Computed values

monolayer antimonene on Ru(0001) by r2SCAN+rVV10 => work of separation without relaxation 1.896 J/m^2, interlayer distance 2.408 Å, contact work function 5.119 eV, vacuum level change (sheet-covered minus bare surface) -0.690 eV
TaC (100)/monolayer h-BN junction by r2SCAN+rVV10 => work of separation without relaxation 0.435 J/m^2, interlayer distance 3.378 Å, contact work function 3.556 eV, vacuum level change (sheet-covered minus bare surface) -0.506 eV
Pb (100)/monolayer GaS junction by r2SCAN+rVV10 => work of separation without relaxation 0.262 J/m^2, interlayer distance 3.474 Å, contact work function 3.937 eV, vacuum level change (sheet-covered minus bare surface) 0.064 eV
W (111)/monolayer WSe$_{2}$ junction by r2SCAN+rVV10 => work of separation without relaxation 1.254 J/m^2, interlayer distance 2.24 Å, contact work function 4.214 eV, vacuum level change (sheet-covered minus bare surface) -0.053 eV